Computed values

[HSEsol] InAl3P3As (Pmm2), on the lattice of GaAl3P3As: theoretical band gap = 1.86 eV
[HSE06] RuPt (Pmma, orthorhombic), on the lattice of FePt: theoretical band gap = 0.00 eV
[HSE06] CuAt (F-43m): theoretical band gap = 1.32 eV
[HISS] ordered Sn0.4Si0.2Ge0.4 (R3m, rhombohedral), at 8 GPa: theoretical band gap = 0.00 eV
[HSE06] W2CuPt (Pmmm): theoretical band gap = 0.00 eV
[LDA] CaSF6 (C2, monoclinic): theoretical band gap = 4.47 eV
[PBEsol+DMFT] HfCoZnIn (Imm2, orthorhombic): theoretical band gap = 0.00 eV
[HSE06] InGa5N6 (P3m1): theoretical band gap = 2.04 eV
[r²SCAN-L] HfVZn (P4/nmm, tetragonal): theoretical band gap = 0.00 eV
[DD-r²SCANH] ilmenite CdSnO3 (R-3, rhombohedral), -0.75% uniaxial strain along [11-20]: theoretical band gap = 3.77 eV [experiment: unstrained CdSnO3 (ilmenite, R-3): band gap 3.07 eV]
[LDA] AsNO (I212121): theoretical band gap = 2.16 eV
[HSE06] Ba2NiHg (R3m, rhombohedral): theoretical band gap = 0.00 eV
[PBEsol] ReSn4 (Fmmm), on the lattice of MnSn4: theoretical band gap = 0.00 eV
[HSE06] Ca2In3GaTe8 (Pm, monoclinic), +1.2% biaxial strain in the (010) plane: theoretical band gap = 1.45 eV
[HISS] ordered CdSe0.25Te0.75 (P-4m2, tetragonal): theoretical band gap = 1.74 eV
[DSH] Mg2CdZnSe4 (P-4m2, tetragonal): theoretical band gap = 3.34 eV
[GW (G₀W₀@HSE06)] MgBe2ZnS4 (P-42m): theoretical band gap = 4.94 eV
[HSE06] In2ZrF6 (C2/m, monoclinic), +2% uniaxial strain along [100]: theoretical band gap = 3.51 eV
[PBE0@PBE] MgGeAs2 (I-42d): theoretical band gap = 2.02 eV
[HISS] Cd4HgS3Te2 (R3m, rhombohedral), +2.25% shear strain between [11-20] and [1-100]: theoretical band gap = 0.59 eV
[HSE06] HgTl2PbCl4 (C2/m, monoclinic), -3% biaxial strain in the (100) plane: theoretical band gap = 2.36 eV
[HSE06] HfCo2In (Fm-3m, cubic): theoretical band gap = 0.00 eV
[HSE06] MgScIrGe (F-43m, cubic): theoretical band gap = 0.86 eV
[PBEsol+DMFT] HfNbN2 (Pmma, orthorhombic): theoretical band gap = 0.00 eV
[HSE06] B3P2Sb (P3m1): theoretical band gap = 0.84 eV
[HISS+SOC] HfPdNi2Ge2 (P4mm), +3% biaxial strain in the (001) plane: theoretical band gap = 0.00 eV
[PBEsol] ordered Mg0.5Hg0.5S (R-3m, rhombohedral), +1% biaxial strain in the (0001) plane: theoretical band gap = 1.64 eV
[HSE06+D3] GeCl4 (I-42m, tetragonal): theoretical band gap = 5.86 eV
[TASK] Ga3Al3TeSe2S3 (P31m, trigonal): theoretical band gap = 2.26 eV
[HSE06] KLi2P (Fm-3m, cubic): theoretical band gap = 2.83 eV
[r²SCAN-L] delafossite CuAlO2 (R-3m, rhombohedral), +1% biaxial strain in the (10-10) plane: theoretical band gap = 1.97 eV
[HSE12s] reidite-type HfSiO4, -2.4% biaxial strain in the (110) plane: theoretical band gap = 6.99 eV [experiment: unstrained HfSiO4 (amorphous): band gap 6.0 eV]